Computed values

optB88-vdW//r2SCAN+rVV10 run on AlN(0001) with 3/4 ML NH2 and 1/4 ML NH3 on the top-layer Al atoms, reaction N-H* + HfCp(OMe)3 → N-Hf(OMe)3* + CpH (HfCp(OMe)3 = (cyclopentadienyl)trimethoxohafnium), 1.00 nm² cell (remark: r2SCAN+rVV10 missed its lab check on barriers; a lower path may exist; the polar slab has an unscreened field) finished: reaction barrier from the adsorbed state = 1.78 eV, TS energy relative to separated reactants = 0.86 eV
r2SCAN+rVV10 run on wurtzite GaN with Yb on 8.33% of the cation sites, stress-free, one quasi-random Ga44Yb4N48 cell, uniform polarization reversal through the layered hexagonal structure finished: mean anion shift relative to the cation sublattice = 1.259 angstrom, mean effective charge of an anion over its switching displacement = -2.98 e
DFT (r2SCAN) run on InGaZnO4 (space group R3m) doped with 3.1×10²¹ cm⁻³ Be on 25% of the Zn sites, crystal with Ga and Zn in separate layers, periodic array of neutral dopants, at the undoped r2SCAN lattice, no spin-orbit coupling (remark: the same calculation in HSE06 missed its lab check) finished: calculated change in E_g with doping (host-like valence edge to host-like conduction edge) = 0.210 eV
transition-state theory with Eckart tunneling on PW6B95-D3(BJ)//ωB97X-D3(BJ) run on gas-phase ligand-exchange reaction TaF5 + SiH2I2 → TaF4I + SiH2FI (remark: not checked against measurements) finished: log10 of the bimolecular rate constant in cm³/(molecule·s) at 100 °C (high-pressure limit) = -20.3, log10 of the bimolecular rate constant in cm³/(molecule·s) at 200 °C (high-pressure limit) = -19.2, log10 of the bimolecular rate constant in cm³/(molecule·s) at 300 °C (high-pressure limit) = -18.4, log10 of the bimolecular rate constant in cm³/(molecule·s) at 400 °C (high-pressure limit) = -17.8
DFT (r2SCAN) run on Cu (Fm-3m), brittle cleavage along a (111) sheet of Zr solutes occupying Cu lattice sites, 4.52 Zr per nm² or 1 per 4 primitive cells of the plane, neutral cell, cut between atomic planes 2.06 Å apart (remark: not checked against measurements) finished: Griffith work of fracture after relaxation (both fracture surfaces together) = 2.47 J/m2
r2SCAN ΔSCF on r2SCAN+rVV10 geometries run on bare RuAl(110), Cl atom (in AlCl2; bonded to Al) of reacted AlCl3 (split into AlCl2 (on Ru) and Cl (on Al and Ru)), coverage 1.00 per nm² (remark: not checked against measurements; other products may be lower) finished: Cl 2p3/2 core-level shift (CLS) from Cl bound to Al in gas-phase AlCl3 after conversion to the vacuum scale by adding the adsorbate-free surface's work function = -3.24 eV, Cl 2p3/2 XPS shift due to initial-state effects, relative to Al-bound Cl in AlCl3 vapor, after adding the work function of the surface without adsorbate = -1.03 eV, final-state component ΔE_final of the Cl 2p3/2 shift from Cl bonded to Al in AlCl3 gas, after addition of the work function of the surface without adsorbate = -2.21 eV
HSE06 on r2SCAN geometries run on amorphous Ga-Zn-O with Ga:Zn = 1:5, O atom (bonded to 4 Zn; 3.08 Å from the defect) at an O vacancy holding one H (charge +1; as H on metal; the missing O was bonded to 4 Zn; nearest metals Zn at 1.7 Å, Zn at 2.1 Å, Zn at 2.8 Å, Zn at 3.2 Å and Zn at 3.6 Å) (remark: such values missed their lab check; a learned potential made the glass; includes a lasting rearrangement of the glass) finished: oxygen-17 quadrupolar coupling C_Q = -1.54 MHz
PBE0-D3(BJ) run on gaseous HfCl3(dmp), dmp: 3-dimethylaminopropyl finished: electric dipole moment = 6.09 D, HOMO energy level = -7.41 eV, calculated HOMO/LUMO gap, ΔE_H-L = 6.17 eV, ZPVE = 451.1 kJ mol⁻¹, standard-state entropy at 298 K = 499 J/(mol K), harmonic wavenumber of the strongest infrared band = 356 cm⁻¹